When tetragonal YAgSb2 (P4/nmm, No. 129) (r2SCAN structure) is calculated with PBEsol + Boltzmann transport with a constant mean free path (remark: not checked against measurements), the transverse orbital magnetoresistance Δρ/ρ (averaged over three axes, with field times mean free path at 100 T nm) is 3.9 %, the transverse orbital magnetoresistance Δρ/ρ (averaged over three axes, with field times mean free path at 1000 T nm) is 100 %, the longitudinal orbital magnetoresistance Δρ/ρ (averaged over three axes, with field times mean free path at 100 T nm) is 2.5 % and the longitudinal orbital magnetoresistance Δρ/ρ (averaged over three axes, with field times mean free path at 1000 T nm) is 34 %.

When orthorhombic LaCuGe2 (Cmcm, No. 63) (r2SCAN structure, axes c < a < b) is calculated with r2SCAN + SOC + Boltzmann transport with a constant mean free path (remark: not checked against measurements), the transverse orbital magnetoresistance Δρ/ρ (averaged over three axes, with field times mean free path at 100 T nm) is 4.4 %, the transverse orbital magnetoresistance Δρ/ρ (averaged over three axes, with field times mean free path at 1000 T nm) is 94 %, the longitudinal orbital magnetoresistance Δρ/ρ (averaged over three axes, with field times mean free path at 100 T nm) is 2.5 % and the longitudinal orbital magnetoresistance Δρ/ρ (averaged over three axes, with field times mean free path at 1000 T nm) is 40 %.

We ran PBEsol + Boltzmann transport with a constant mean free path on orthorhombic Y2Ru3Ge5 (Ibam, No. 72) (r2SCAN structure, axes c < a < b) (remark: not checked against measurements) and found that its transverse orbital magnetoresistance Δρ/ρ (averaged over three axes, with field times mean free path at 100 T nm) is 7.1 %, its transverse orbital magnetoresistance Δρ/ρ (averaged over three axes, with field times mean free path at 1000 T nm) is 160 %, its longitudinal orbital magnetoresistance Δρ/ρ (averaged over three axes, with field times mean free path at 100 T nm) is 3.2 % and its longitudinal orbital magnetoresistance Δρ/ρ (averaged over three axes, with field times mean free path at 1000 T nm) is 29 %.

When cubic Au2HfAl (Fm-3m, No. 225) (r2SCAN structure) is calculated with HSE06 + Boltzmann transport with a constant mean free path (remark: not checked against measurements; the lattice has imaginary phonons at 295 K in one or more functionals), the transverse orbital magnetoresistance Δρ/ρ (averaged over three axes, with field times mean free path at 100 T nm) is 0.40 %, the transverse orbital magnetoresistance Δρ/ρ (averaged over three axes, with field times mean free path at 1000 T nm) is 7.4 %, the longitudinal orbital magnetoresistance Δρ/ρ (averaged over three axes, with field times mean free path at 100 T nm) is 0.35 % and the longitudinal orbital magnetoresistance Δρ/ρ (averaged over three axes, with field times mean free path at 1000 T nm) is 6.5 %.

We ran HSE06 + Boltzmann transport with a constant mean free path on BaPt5 (P6/mmm) (r2SCAN structure) (remark: not checked against measurements) and found that its transverse orbital magnetoresistance Δρ/ρ (averaged over three axes, with field times mean free path at 100 T nm) is 3.1 %, its transverse orbital magnetoresistance Δρ/ρ (averaged over three axes, with field times mean free path at 1000 T nm) is 56 %, its longitudinal orbital magnetoresistance Δρ/ρ (averaged over three axes, with field times mean free path at 100 T nm) is 1.3 % and its longitudinal orbital magnetoresistance Δρ/ρ (averaged over three axes, with field times mean free path at 1000 T nm) is 14 %.

When tetragonal ZrGeTe (P4/nmm, No. 129) (r2SCAN structure) is calculated with LAK + Boltzmann transport with a constant mean free path (remark: not checked against measurements), the transverse orbital magnetoresistance Δρ/ρ (averaged over three axes, with field times mean free path at 100 T nm) is 3.9 %, the transverse orbital magnetoresistance Δρ/ρ (averaged over three axes, with field times mean free path at 1000 T nm) is 130 %, the longitudinal orbital magnetoresistance Δρ/ρ (averaged over three axes, with field times mean free path at 100 T nm) is 3.0 % and the longitudinal orbital magnetoresistance Δρ/ρ (averaged over three axes, with field times mean free path at 1000 T nm) is 55 %.

When Mg4Rh7As6 (Im-3m) (r2SCAN structure) is calculated with HSE06 + Boltzmann transport with a constant mean free path (remark: not checked against measurements), the transverse orbital magnetoresistance Δρ/ρ (averaged over three axes, with field times mean free path at 100 T nm) is 1.8 %, the transverse orbital magnetoresistance Δρ/ρ (averaged over three axes, with field times mean free path at 1000 T nm) is 36 %, the longitudinal orbital magnetoresistance Δρ/ρ (averaged over three axes, with field times mean free path at 100 T nm) is 0.78 % and the longitudinal orbital magnetoresistance Δρ/ρ (averaged over three axes, with field times mean free path at 1000 T nm) is 16 %.

When tetragonal Zr2Zn (I4/mmm, No. 139) (r2SCAN structure) is calculated with HSE06 + Boltzmann transport with a constant mean free path (remark: not checked against measurements; the lattice has imaginary phonons at 295 K in one or more functionals), the transverse orbital magnetoresistance Δρ/ρ (averaged over three axes, with field times mean free path at 100 T nm) is 0.81 %, the transverse orbital magnetoresistance Δρ/ρ (averaged over three axes, with field times mean free path at 1000 T nm) is 32 %, the longitudinal orbital magnetoresistance Δρ/ρ (averaged over three axes, with field times mean free path at 100 T nm) is 0.42 % and the longitudinal orbital magnetoresistance Δρ/ρ (averaged over three axes, with field times mean free path at 1000 T nm) is 19 %.

We ran r2SCAN + SOC + Boltzmann transport with a constant mean free path on orthorhombic TiNiAs (Pnma, No. 62) (r2SCAN structure, axes b < a < c) (remark: not checked against measurements) and found that its transverse orbital magnetoresistance Δρ/ρ (averaged over three axes, with field times mean free path at 100 T nm) is 3.2 %, its transverse orbital magnetoresistance Δρ/ρ (averaged over three axes, with field times mean free path at 1000 T nm) is 66 %, its longitudinal orbital magnetoresistance Δρ/ρ (averaged over three axes, with field times mean free path at 100 T nm) is 1.6 % and its longitudinal orbital magnetoresistance Δρ/ρ (averaged over three axes, with field times mean free path at 1000 T nm) is 27 %.

We ran r2SCAN + Boltzmann transport with a constant mean free path on CaPdSn2 (Cmcm) (r2SCAN structure, axes a < c < b) (remark: not checked against measurements) and found that its transverse orbital magnetoresistance Δρ/ρ (averaged over three axes, with field times mean free path at 100 T nm) is 1.8 %, its transverse orbital magnetoresistance Δρ/ρ (averaged over three axes, with field times mean free path at 1000 T nm) is 37 %, its longitudinal orbital magnetoresistance Δρ/ρ (averaged over three axes, with field times mean free path at 100 T nm) is 0.68 % and its longitudinal orbital magnetoresistance Δρ/ρ (averaged over three axes, with field times mean free path at 1000 T nm) is 15 %.

We ran r2SCAN + Boltzmann transport with a constant mean free path on cubic LiNi2Si (Fm-3m, No. 225) (r2SCAN structure) (remark: not checked against measurements) and found that its transverse orbital magnetoresistance Δρ/ρ (averaged over three axes, with field times mean free path at 100 T nm) is 0.81 %, its transverse orbital magnetoresistance Δρ/ρ (averaged over three axes, with field times mean free path at 1000 T nm) is 19 %, its longitudinal orbital magnetoresistance Δρ/ρ (averaged over three axes, with field times mean free path at 100 T nm) is 0.13 % and its longitudinal orbital magnetoresistance Δρ/ρ (averaged over three axes, with field times mean free path at 1000 T nm) is 3.5 %.

We ran r2SCAN + SOC + Boltzmann transport with a constant mean free path on tetragonal Hf2Ni2Sn (P42/mnm, No. 136) (r2SCAN structure) (remark: not checked against measurements) and found that its transverse orbital magnetoresistance Δρ/ρ (averaged over three axes, with field times mean free path at 100 T nm) is 2.6 %, its transverse orbital magnetoresistance Δρ/ρ (averaged over three axes, with field times mean free path at 1000 T nm) is 66 %, its longitudinal orbital magnetoresistance Δρ/ρ (averaged over three axes, with field times mean free path at 100 T nm) is 0.82 % and its longitudinal orbital magnetoresistance Δρ/ρ (averaged over three axes, with field times mean free path at 1000 T nm) is 15 %.

We ran PBEsol + Boltzmann transport with a constant mean free path on SnTa3S6 (P63/mcm) (r2SCAN structure) (remark: not checked against measurements) and found that its transverse orbital magnetoresistance Δρ/ρ (averaged over three axes, with field times mean free path at 100 T nm) is 2.5 %, its transverse orbital magnetoresistance Δρ/ρ (averaged over three axes, with field times mean free path at 1000 T nm) is 56 %, its longitudinal orbital magnetoresistance Δρ/ρ (averaged over three axes, with field times mean free path at 100 T nm) is 0.12 % and its longitudinal orbital magnetoresistance Δρ/ρ (averaged over three axes, with field times mean free path at 1000 T nm) is 0.73 %.

When orthorhombic SrCdGe (Pnma, No. 62) (r2SCAN structure, axes b < a < c) is calculated with r2SCAN + Boltzmann transport with a constant mean free path (remark: not checked against measurements; its Fermi surface is small, so slight doping could change this greatly), the transverse orbital magnetoresistance Δρ/ρ (averaged over three axes, with field times mean free path at 100 T nm) is 6.8 %, the transverse orbital magnetoresistance Δρ/ρ (averaged over three axes, with field times mean free path at 1000 T nm) is 180 %, the longitudinal orbital magnetoresistance Δρ/ρ (averaged over three axes, with field times mean free path at 100 T nm) is 2.4 % and the longitudinal orbital magnetoresistance Δρ/ρ (averaged over three axes, with field times mean free path at 1000 T nm) is 20 %.

When orthorhombic Lu2Ir3Si5 (Ibam, No. 72) (r2SCAN structure, axes c < a < b) is calculated with r2SCAN + Boltzmann transport with a constant mean free path (remark: not checked against measurements), the transverse orbital magnetoresistance Δρ/ρ (averaged over three axes, with field times mean free path at 100 T nm) is 4.0 %, the transverse orbital magnetoresistance Δρ/ρ (averaged over three axes, with field times mean free path at 1000 T nm) is 80 %, the longitudinal orbital magnetoresistance Δρ/ρ (averaged over three axes, with field times mean free path at 100 T nm) is 2.0 % and the longitudinal orbital magnetoresistance Δρ/ρ (averaged over three axes, with field times mean free path at 1000 T nm) is 27 %.

We ran r2SCAN + Boltzmann transport with a constant mean free path on cubic NiP2 (Pa-3, No. 205) (r2SCAN structure) (remark: not checked against measurements; its Fermi surface is small, so slight doping could change this greatly; it has a gap, or nearly one, in some functional, so may be no metal) and found that its transverse orbital magnetoresistance Δρ/ρ (averaged over three axes, with field times mean free path at 100 T nm) is 4.5 %, its transverse orbital magnetoresistance Δρ/ρ (averaged over three axes, with field times mean free path at 1000 T nm) is 280 %, its longitudinal orbital magnetoresistance Δρ/ρ (averaged over three axes, with field times mean free path at 100 T nm) is 0.17 % and its longitudinal orbital magnetoresistance Δρ/ρ (averaged over three axes, with field times mean free path at 1000 T nm) is 1.1 %.

When AlB2-type TiB2 (r2SCAN structure) is calculated with LAK + Boltzmann transport with a constant mean free path (remark: not checked against measurements), the transverse orbital magnetoresistance Δρ/ρ (averaged over three axes, with field times mean free path at 100 T nm) is 2.5 %, the transverse orbital magnetoresistance Δρ/ρ (averaged over three axes, with field times mean free path at 1000 T nm) is 92 %, the longitudinal orbital magnetoresistance Δρ/ρ (averaged over three axes, with field times mean free path at 100 T nm) is 1.9 % and the longitudinal orbital magnetoresistance Δρ/ρ (averaged over three axes, with field times mean free path at 1000 T nm) is 49 %.

We ran HSE06 + Boltzmann transport with a constant mean free path on YRh2 (Fd-3m) (r2SCAN structure) (remark: not checked against measurements) and found that its transverse orbital magnetoresistance Δρ/ρ (averaged over three axes, with field times mean free path at 100 T nm) is 2.5 %, its transverse orbital magnetoresistance Δρ/ρ (averaged over three axes, with field times mean free path at 1000 T nm) is 61 %, its longitudinal orbital magnetoresistance Δρ/ρ (averaged over three axes, with field times mean free path at 100 T nm) is 0.75 % and its longitudinal orbital magnetoresistance Δρ/ρ (averaged over three axes, with field times mean free path at 1000 T nm) is 13 %.

We ran LAK + Boltzmann transport with a constant mean free path on Rh3Se8 (R-3) (r2SCAN structure) (remark: not checked against measurements) and found that its transverse orbital magnetoresistance Δρ/ρ (averaged over three axes, with field times mean free path at 100 T nm) is 0.60 %, its transverse orbital magnetoresistance Δρ/ρ (averaged over three axes, with field times mean free path at 1000 T nm) is 30 %, its longitudinal orbital magnetoresistance Δρ/ρ (averaged over three axes, with field times mean free path at 100 T nm) is 0.42 % and its longitudinal orbital magnetoresistance Δρ/ρ (averaged over three axes, with field times mean free path at 1000 T nm) is 12 %.

When orthorhombic LaPt (Cmcm, No. 63) (r2SCAN structure, axes a < c < b) is calculated with r2SCAN + Boltzmann transport with a constant mean free path (remark: not checked against measurements), the transverse orbital magnetoresistance Δρ/ρ (averaged over three axes, with field times mean free path at 100 T nm) is 1.5 %, the transverse orbital magnetoresistance Δρ/ρ (averaged over three axes, with field times mean free path at 1000 T nm) is 31 %, the longitudinal orbital magnetoresistance Δρ/ρ (averaged over three axes, with field times mean free path at 100 T nm) is 0.75 % and the longitudinal orbital magnetoresistance Δρ/ρ (averaged over three axes, with field times mean free path at 1000 T nm) is 16 %.

When monoclinic PtIn (C2/m, No. 12) (r2SCAN structure, axes b < c < a) is calculated with LAK + Boltzmann transport with a constant mean free path (remark: not checked against measurements), the transverse orbital magnetoresistance Δρ/ρ (averaged over three axes, with field times mean free path at 100 T nm) is 2.4 %, the transverse orbital magnetoresistance Δρ/ρ (averaged over three axes, with field times mean free path at 1000 T nm) is 55 %, the longitudinal orbital magnetoresistance Δρ/ρ (averaged over three axes, with field times mean free path at 100 T nm) is 1.4 % and the longitudinal orbital magnetoresistance Δρ/ρ (averaged over three axes, with field times mean free path at 1000 T nm) is 29 %.

When rhombohedral Li5Sn2 (R-3m, No. 166) (r2SCAN structure) is calculated with r2SCAN + SOC + Boltzmann transport with a constant mean free path (remark: not checked against measurements), the transverse orbital magnetoresistance Δρ/ρ (averaged over three axes, with field times mean free path at 100 T nm) is 0.48 %, the transverse orbital magnetoresistance Δρ/ρ (averaged over three axes, with field times mean free path at 1000 T nm) is 19 %, the longitudinal orbital magnetoresistance Δρ/ρ (averaged over three axes, with field times mean free path at 100 T nm) is 0.30 % and the longitudinal orbital magnetoresistance Δρ/ρ (averaged over three axes, with field times mean free path at 1000 T nm) is 14 %.

We ran HSE06 + Boltzmann transport with a constant mean free path on 1T-Ta2CS2 (P-3m1, No. 164) (r2SCAN structure) (remark: not checked against measurements; without dispersion, so weakly bound layers or chains may lie too far apart) and found that its transverse orbital magnetoresistance Δρ/ρ (averaged over three axes, with field times mean free path at 100 T nm) is 1.8 %, its transverse orbital magnetoresistance Δρ/ρ (averaged over three axes, with field times mean free path at 1000 T nm) is 55 %, its longitudinal orbital magnetoresistance Δρ/ρ (averaged over three axes, with field times mean free path at 100 T nm) is 1.8 % and its longitudinal orbital magnetoresistance Δρ/ρ (averaged over three axes, with field times mean free path at 1000 T nm) is 26 %.

When LaMgRh (Pnma) (r2SCAN structure, axes b < a < c) is calculated with PBEsol + Boltzmann transport with a constant mean free path (remark: not checked against measurements), the transverse orbital magnetoresistance Δρ/ρ (averaged over three axes, with field times mean free path at 100 T nm) is 3.9 %, the transverse orbital magnetoresistance Δρ/ρ (averaged over three axes, with field times mean free path at 1000 T nm) is 63 %, the longitudinal orbital magnetoresistance Δρ/ρ (averaged over three axes, with field times mean free path at 100 T nm) is 1.7 % and the longitudinal orbital magnetoresistance Δρ/ρ (averaged over three axes, with field times mean free path at 1000 T nm) is 28 %.

We ran r2SCAN + SOC + Boltzmann transport with a constant mean free path on hexagonal ScAuSi (P-6m2, No. 187) (r2SCAN structure) (remark: not checked against measurements) and found that its transverse orbital magnetoresistance Δρ/ρ (averaged over three axes, with field times mean free path at 100 T nm) is 1.2 %, its transverse orbital magnetoresistance Δρ/ρ (averaged over three axes, with field times mean free path at 1000 T nm) is 80 %, its longitudinal orbital magnetoresistance Δρ/ρ (averaged over three axes, with field times mean free path at 100 T nm) is 0.11 % and its longitudinal orbital magnetoresistance Δρ/ρ (averaged over three axes, with field times mean free path at 1000 T nm) is 2.4 %.

We ran r2SCAN + Boltzmann transport with a constant mean free path on cubic PtSbSe (P213, No. 198) (r2SCAN structure) (remark: not checked against measurements) and found that its transverse orbital magnetoresistance Δρ/ρ (averaged over three axes, with field times mean free path at 100 T nm) is 1.5 %, its transverse orbital magnetoresistance Δρ/ρ (averaged over three axes, with field times mean free path at 1000 T nm) is 46 %, its longitudinal orbital magnetoresistance Δρ/ρ (averaged over three axes, with field times mean free path at 100 T nm) is 0.62 % and its longitudinal orbital magnetoresistance Δρ/ρ (averaged over three axes, with field times mean free path at 1000 T nm) is 20 %.

When Y3Rh3Ga8 (Immm) (r2SCAN structure, axes a < b < c) is calculated with HSE06 + Boltzmann transport with a constant mean free path (remark: not checked against measurements), the transverse orbital magnetoresistance Δρ/ρ (averaged over three axes, with field times mean free path at 100 T nm) is 4.1 %, the transverse orbital magnetoresistance Δρ/ρ (averaged over three axes, with field times mean free path at 1000 T nm) is 93 %, the longitudinal orbital magnetoresistance Δρ/ρ (averaged over three axes, with field times mean free path at 100 T nm) is 2.0 % and the longitudinal orbital magnetoresistance Δρ/ρ (averaged over three axes, with field times mean free path at 1000 T nm) is 28 %.

When orthorhombic AuGa (Pnma, No. 62) (r2SCAN structure, axes b < a < c) is calculated with r2SCAN + Boltzmann transport with a constant mean free path (remark: not checked against measurements), the transverse orbital magnetoresistance Δρ/ρ (averaged over three axes, with field times mean free path at 100 T nm) is 1.9 %, the transverse orbital magnetoresistance Δρ/ρ (averaged over three axes, with field times mean free path at 1000 T nm) is 44 %, the longitudinal orbital magnetoresistance Δρ/ρ (averaged over three axes, with field times mean free path at 100 T nm) is 0.85 % and the longitudinal orbital magnetoresistance Δρ/ρ (averaged over three axes, with field times mean free path at 1000 T nm) is 16 %.

When orthorhombic Pd3Bi (Pmma, No. 51) (r2SCAN structure, axes c < b < a) is calculated with LAK + Boltzmann transport with a constant mean free path (remark: not checked against measurements), the transverse orbital magnetoresistance Δρ/ρ (averaged over three axes, with field times mean free path at 100 T nm) is 3.0 %, the transverse orbital magnetoresistance Δρ/ρ (averaged over three axes, with field times mean free path at 1000 T nm) is 59 %, the longitudinal orbital magnetoresistance Δρ/ρ (averaged over three axes, with field times mean free path at 100 T nm) is 1.7 % and the longitudinal orbital magnetoresistance Δρ/ρ (averaged over three axes, with field times mean free path at 1000 T nm) is 23 %.

When orthorhombic LuAlB4 (Pbam, No. 55) (r2SCAN structure, axes c < a < b) is calculated with PBEsol + Boltzmann transport with a constant mean free path (remark: not checked against measurements), the transverse orbital magnetoresistance Δρ/ρ (averaged over three axes, with field times mean free path at 100 T nm) is 4.1 %, the transverse orbital magnetoresistance Δρ/ρ (averaged over three axes, with field times mean free path at 1000 T nm) is 68 %, the longitudinal orbital magnetoresistance Δρ/ρ (averaged over three axes, with field times mean free path at 100 T nm) is 2.1 % and the longitudinal orbital magnetoresistance Δρ/ρ (averaged over three axes, with field times mean free path at 1000 T nm) is 23 %.

When hexagonal Pd2Ge (r2SCAN structure) is calculated with LAK + Boltzmann transport with a constant mean free path (remark: not checked against measurements), the transverse orbital magnetoresistance Δρ/ρ (averaged over three axes, with field times mean free path at 100 T nm) is 2.4 %, the transverse orbital magnetoresistance Δρ/ρ (averaged over three axes, with field times mean free path at 1000 T nm) is 55 %, the longitudinal orbital magnetoresistance Δρ/ρ (averaged over three axes, with field times mean free path at 100 T nm) is 0.73 % and the longitudinal orbital magnetoresistance Δρ/ρ (averaged over three axes, with field times mean free path at 1000 T nm) is 13 %.

When NiAs-type IrSb (r2SCAN structure) is calculated with LAK + Boltzmann transport with a constant mean free path (remark: not checked against measurements; the lattice has imaginary phonons at 295 K in one or more functionals), the transverse orbital magnetoresistance Δρ/ρ (averaged over three axes, with field times mean free path at 100 T nm) is 0.61 %, the transverse orbital magnetoresistance Δρ/ρ (averaged over three axes, with field times mean free path at 1000 T nm) is 20 %, the longitudinal orbital magnetoresistance Δρ/ρ (averaged over three axes, with field times mean free path at 100 T nm) is 0.13 % and the longitudinal orbital magnetoresistance Δρ/ρ (averaged over three axes, with field times mean free path at 1000 T nm) is 4.4 %.